Computed values

1. LiCd2GaTe4 [I-4]: revM06 calculated lowest direct band-gap energy E_dir 3.234 eV
2. NiO2F [C2221, No. 20]: PET-OMat-S (machine-learned potential) modulus of rigidity (Hill average) 30.18 GPa, Young's modulus E in the Hill approximation 78.51 GPa, isotropic Poisson ratio (VRH) 0.301, polycrystalline longitudinal sound velocity 5.000 km s⁻¹, polycrystalline shear wave velocity 2.668 km s⁻¹, Debye temperature (elastic) 402.2 K
3. BiGaRh2Nb2 [I-42d, No. 122]: HSE12s calculated band-gap energy 1.07 eV
4. Ni4Au5 [C2/m, No. 12], with the lattice vectors of Pt5Ni4: GGA-PBEsol (remark: doubtful) spin polarization near E_F -37.69 %
5. Kr [Fm-3m, No. 225], pressurized to 4 GPa: LDA (remark: doubtful) direction-averaged hole mass m_h (harmonic mean) 0.936 m0
6. W3Al [Immm, No. 71]: r²SCAN unit cell dimension a 3.199 angstrom, length of lattice vector b 4.433 angstrom, unit-cell parameter c 8.793 angstrom, density 15.41 g/cc, average nearest-neighbor distance 2.678 angstrom
7. Lu2ZnNi2 [Immm], -4.5% uniaxial strain along [100]: HISS mean atomic volume 17.3 Å³/atom
8. In6PSb5 [Pmm2, No. 25]: PET-OMAD-S (machine-learned potential) lowest optical phonon frequency at Γ (imaginary shown as negative) 31.16 cm^-1
9. PbTiSn2O6 [P4mm, No. 99]: TASK calculated lowest direct band-gap energy E_dir 2.784 eV
10. Cd2AgCu3Si2Se4Te4 [C2, No. 5]: r²SCAN mean atomic volume 26.0 Å³/atom
11. A15 Mo3Pt [Pm-3n]: HSE03 calculated band-gap energy 0.00 eV; vs measured: band gap = 0 eV (A15, a metal, no gap)
12. Ge3Hg3Se5Te [C2/m, No. 12]: BLYP density of states N(E) averaged over approximately E_F ± 0.4 eV 0.259 states/eV per atom
13. Mg2Mn4Se4TeS [Cm]: PBEsol+SOC magnetic moment per atom 1.67 Bohr magnetons per atom
14. TiV4Nb [F-43m]: PET-OMat-S (machine-learned potential) mean atomic volume 15.1 Å³/atom
15. Ca2SnS2Se2 [I4/mmm]: r²SCAN+rVV10 density of states N(E) averaged over approximately E_F ± 0.2 eV 0.224 states/eV per atom
16. Zn2MoO4 [C2/c], -1.2% uniaxial strain along [010]: r²SCAN mean atomic volume 13.2 Å³/atom